formula; system; functional; remark; result
amorphous form of InGaZnO4; "O atom (bonded to 1 In, 1 Ga and 1 Zn; 3.53 Å from the defect) at an O vacancy holding two H (charge 0; as two H on metals; the missing O was bonded to 2 Ga and 1 Zn; nearest metals Ga at 1.9 Å, Zn at 2.1 Å, Ga at 2.5 Å, Ga at 3.1 Å and Zn at 3.4 Å)"; HSE06 on r2SCAN geometries; "such values missed their lab check; a learned potential made the glass"; nuclear quadrupole coupling constant C_Q of ¹⁷O 5.49 MHz
SiO2(101) (α-cristobalite, 4.9 single Si-OH/nm²); ordered monolayer of the silanetriol C11H27NO3Si (O-H* + R-Si(OH)3 → O-Si(OH)2R* + H2O, R = 11-aminoundecyl), Γ = 2.45 molecules nm⁻², 1/cell; r2SCAN+rVV10 on rev-vdW-DF2 geometries; "not checked against measurements; the silanes aren't cross-linked"; energy change per molecule on reaction of the gas with the uncoated surface (negative if energy is released) -1.65 eV